First-principles data

Task: estimate the r²SCAN result for BaSrNi2O4 [C2/m].
Answer: total magnetic moment per atom 0.0 μ_B/atom